According to RPBE, a single Co adatom on 0.25 ML S/Co(0001) (remark: the same calculation in r2SCAN+rVV10 missed its lab check on metal adatoms; the added element's arrangement is assumed) has an adsorption energy from the free atom (negative if bound) of -3.756 eV.
According to RPBE, a single Mo adatom on W(110) with Al in a quarter of its top layer (remark: the same calculation in r2SCAN+rVV10 missed its lab check on metal adatoms; the added element's arrangement is assumed) has an adsorption energy from the free atom (negative if bound) of -4.763 eV.
At the DFT-PBEsol level, an individual Cr atom on the (110) surface of Mo (remark: the same calculation in r2SCAN+rVV10 missed its lab check on metal adatoms; functionals disagree on its spin) shows an adsorption energy from the free atom (negative if bound) of -3.441 eV.
According to r2SCAN+rVV10, a single Ru adatom on Ti(0001) (remark: this method missed its lab check on metal adatoms) has an adsorption energy from the free atom (negative if bound) of -6.458 eV.
According to r2SCAN+rVV10, a single Cu adatom on Ru(0001) with a quarter monolayer of O (remark: this method missed its lab check on metal adatoms; the slab's magnetism may be an artefact; the added element's arrangement is assumed) has an adsorption energy from the free atom (negative if bound) of -3.163 eV.
According to r2SCAN+rVV10, one Sn atom adsorbed on the Ta-terminated side of a clean θ-TaN(0001) slab (remark: this method missed its lab check on metal adatoms; the program warned about an electronic state; the slab's magnetism may be an artefact) has an adsorption energy from the free atom (negative if bound) of -4.743 eV.
According to RPBE, an individual H atom on the (100) surface of Cu (remark: not checked against measurements) has an adsorption energy from the free atom (negative if bound) of -2.277 eV.
According to rev-vdW-DF2, an isolated Zn adatom on H-passivated Si(111) with one H per top-layer Si atom (remark: the same calculation in r2SCAN+rVV10 missed its lab check on metal adatoms) has an adsorption energy from the free atom (negative if bound) of -0.105 eV.